[r²SCAN+rVV10] Ce2NiSiI2 (P3m1): magnetic moment per atom = 0.33 Bohr magnetons per atom
[DFT-r2SCAN] NpAsSe (P21/m): magnetic moment per atom = 0.00 Bohr magnetons per atom
[DFT-r2SCAN] vanadium dihydride (VH2) (I4/mmm): magnetic moment per atom = 0.00 Bohr magnetons per atom
[r²SCAN+rVV10] C14H6Ag2N2NiO10 (P-1): magnetic moment per atom = 0.00 Bohr magnetons per atom
[r²SCAN+rVV10] copper germanate (CuGeO3) (C2/m): magnetic moment per atom = 0.00 Bohr magnetons per atom
[r²SCAN+U] strontium vanadium oxide (SrV6O11) (Cmcm): magnetic moment per atom = 0.33 Bohr magnetons per atom
[r²SCAN+rVV10] La2RuC (Immm): magnetic moment per atom = 0.00 Bohr magnetons per atom
[DFT-r2SCAN] Ti3Se4 (C2/m): magnetic moment per atom = 0.00 Bohr magnetons per atom
[r²SCAN+rVV10] potassium mercury ruthenium bromide (KHg2RuBr8) (P-1): magnetic moment per atom = 0.08 Bohr magnetons per atom
[DFT-r2SCAN] beta-V4As3: magnetic moment per atom = 0.00 Bohr magnetons per atom
[DFT-r2SCAN] strontium ruthenium oxide (Sr7Ru6O21) (R3): magnetic moment per atom = 0.12 Bohr magnetons per atom
[r²SCAN+rVV10] cobalt protactinium telluride (CoPaTe2) (R3m): magnetic moment per atom = 0.00 Bohr magnetons per atom